chalcopyrite lithium aluminum telluride
functional: r2SCANh
formation energy: -0.90 eV per atom

Mg2RuSi2 (space group C2/m)
functional: phonons alone in r2SCAN, at 300 K
mean free path of electrons at 300 K in r2SCAN, with any correction for spin-orbit coupling: 6.9 nm
phonon-limited resistivity at 300 K: 30.62 μΩ cm

Gd6WO12 (space group R-3), (21-31) surface
functional: r²SCAN
surface energy: 0.95 J/m²

famatinite-type Cu₃AsSe₄
functional: r²SCAN
volume: 21.4 Å³ per atom

rhombohedral Li-Y-In compound Li₃YIn₄ (space group R3̄m), (112̄0) facet
functional: r2SCAN+rVV10
surface energy: 0.91 J/m²

tetragonal Ba-Pr-Bi compound BaPrBi (space group I4/mmm)
functional: r²SCAN
shear modulus: 16 GPa
Young's modulus: 41 GPa

orthorhombic lithium manganese arsenate (space group Pnma)
functional: r2SCAN+U
largest atomic moment: 4.24 μB
magnetisation: 0.00 T
lead of parallel spins over the best other order: -14 meV per magnetic atom

tetragonal sodium strontium germanide NaSr₄Ge₃ (space group I4/mcm)
functional: r²SCAN
root-mean-square Fermi velocity: 2.00 10⁵ m/s
plasma frequency along a: 1.87 eV
plasma frequency along b: 1.87 eV
plasma frequency along c: 0.99 eV

monoclinic lanthanum oxyorthosilicate (space group P2₁/c)
functional: Boltzmann equation in the hybrid HSE06
share of the lattice thermal conductivity that is tunnelling between modes at 300 K by the Boltzmann equation in HSE06: 16.29 %
ratio of the best direction's lattice thermal conductivity to the worst's at 300 K by the Boltzmann equation in HSE06: 1.36
lattice thermal conductivity in its worst direction at 300 K by the Boltzmann equation in HSE06: 2.54 W/(m K)
mean width of the phonons, as a share of their frequency, at 300 K by the Boltzmann equation in HSE06: 2.64 %
mean lattice thermal conductivity at 300 K by the Boltzmann equation in HSE06: 2.98 W/(m K)
mean lattice thermal conductivity in HSE06 at 300 K in grains of 20 nm: 1.6 W/(m K)

cubic Au-Zn-Ga compound AuZnGa (space group F4̄3m)
functional: r²SCAN
density: 10.02 g/cm³
energy above competing phases: -1 meV/atom
cohesive energy: 2.79 eV/atom
states at Fermi level: 0.32 per eV per atom

Ti3InO (space group Cmcm)
functional: r²SCAN
density: 6.12 g/cm³
energy above competing phases: 27 meV/atom
cohesive energy: 5.12 eV/atom
states at Fermi level: 0.49 per eV per atom

rhombohedral BiSbTe₃ (space group R3̄m), (0001) facet
functional: r2SCAN+rVV10
surface energy: 0.16 J/m²